DFT results

We ran r2SCAN+rVV10 on the (010) 180° DW in polar Pca21-phase HfO$_2$ (tetragonal pattern retained, polar layers in registry, ε$_a$ = 0% and ε$_b$ = +1.5% normal to the polar axis) (remark: not checked against measurements) and found that its domain wall formation energy (DWE) is 380.2 mJ/m², its barrier for rigid one-step wall motion, O staying in its cation tetrahedron is 81.5 mJ/m², its 0 K critical field E$_c$ for uniform domain wall translation without oxygen leaving its cation tetrahedron is 5.2 MV/cm, its polarization change across the domain wall, O staying in its cation tetrahedron is 103.8 μC/cm2 and its wall-normal expansion is 8 pm.